Simulation summary

## AlIn2Sb3 [Cm], (0 1 0) slab, 11.5 Å film
DFT (r2SCAN) results
workfunction: 4.4 eV

## CoPS [Pmn21], (010) surface, 13.1 Å film
DFT (PBEsol) results
surface energy σ: 1.7 J m-2

## GaYF6 [Fm-3m], neutral Y vacancy defect (VY), 32-atom cell
mTASK results
total magnetization of the cell: 3 Bohr magnetons
max. atomic spin moment ms: 0.398 Bohr magnetons

## Ga2ZnPdSr [I-4m2], (1 0 0) slab, 4.4 Å film
HISS results
workfunction: 3.3 eV

## NbS2 [P-6m2], free-standing 2D crystal, 4 layers
v2-sregTM results
workfunction: 6.2 eV

## IrLiNa2Cl6 [R3], neutral interstitial Na (Na_i), 40-atom cell, from the pure elements
DFT (r2SCAN) results
defect formation enthalpy ΔHf: -0.9 eV

## NbHf3S8 [P-3m1], substitutional As impurity at the S site (AsS) (site 3 of 4), 1 in 24
optB88-vdW results
density of states N(E) averaged over approximately EF ± 0.4 eV: 0.342 states/eV per atom

## Al2InP2As [I-4m2], (1 0 0) slab, 4.0 Å film
HISS results
remark: doubtful: it includes the strain energy of another functional's geometry
surface energy σ: 0.7 J m-2

## spinel Ni2GeO4, substitutional Pd impurity at the Ni site (PdNi), 1 in 8
DFT (r2SCAN) results
remark: doubtful
total magnetization of the cell: 16 Bohr magnetons

## NbTi2CrN4 [P2/m]
r²SCAN-L results
net spin moment: 0.3 μB per atom

## CuSiF6 [P-1]
DFT (PBEsol) results
max. atomic spin moment ms: 0.753 Bohr magnetons

## SrScP [P4/nmm], S substituting for P, 1 in 8
DFT (PBEsol) results
ΔE_sub: -0.7 eV

## W2Ba3O9 [R-3c], substitutional Ir impurity at the W site (IrW), 1 in 4
PBE0 results
calculated electronic gap between occupied and empty levels: 3.318 eV
total magnetization of the cell: 3 Bohr magnetons

## La2Ni2Ga [Cmmm], (100) surface, 7.9 Å film
rMS-RPBEl results
density of states N(E) averaged over approximately EF ± 0.2 eV: 0.755 states/eV per atom

## HfSrP2 [R3m], substitutional Sb impurity at the P site (SbP) (6-fold site), 1 in 14
hybrid DFT (HSE06) results
density of states N(E) averaged over approximately EF ± 0.4 eV: 0.089 states/eV per atom

## Mo2N3 [Cm], (0 1 0) slab, 4.3 Å film
DFT (PBEsol) results
surface energy σ: 2.6 J m-2

## MoGeO2 [R-3m], (11-20) slab, 4.2 Å film
vdW-DF2 results
remark: doubtful
density of states N(E) averaged over approximately EF ± 0.2 eV: 0.522 states/eV per atom

## Ti2CuAl3 [P63/mmc]
DFT (r2SCAN) results
remark: doubtful
cell volume per atom: 15 Å³ per atom

## Ge4SSe2Te [Pm], free-standing 2D crystal, 1 layer
rVV10 results
heat of formation: -0.1 eV atom⁻¹

## Sn2Ti5 [C2/m], substitutional vanadium impurity at the Ti site (site 1 of 3), 1 in 20
DFT (r2SCAN) results
density of states N(E) averaged over approximately EF ± 0.4 eV: 0.806 states/eV per atom
spin polarisation of the electronic states near the Fermi level: 2.73 %
total magnetization of the cell: 1.161 Bohr magnetons
max. atomic spin moment ms: 2.251 Bohr magnetons

## La2Ir4GeAs3 [P-4m2]
DFT (r2SCAN) results
density of states N(E) averaged over approximately EF ± 0.4 eV: 0.502 states/eV per atom

## InHf4N [P2/m], substitutional Sn impurity at the Hf site (SnHf) (site 3 of 5), 6.25% Sn
DFT (r2SCAN) results
remark: doubtful: the average over energy may be far from the value at the Fermi level itself, and can even change the other way
density of states N(E) averaged over approximately EF ± 0.4 eV: 0.535 states/eV per atom

## GaZn2Ru4Ge [P4/mmm], substitutional Si impurity at the Ge site (SiGe), 1 in 4
DFT (r2SCAN) results
ΔE_sub: -0.9 eV

## Rh6MnNb [P4/mmm], neutral Rh vacancy defect (VRh) (site 2 of 2), 32-atom cell, from the pure elements
DFT (r2SCAN) results
defect formation enthalpy ΔHf: 2.4 eV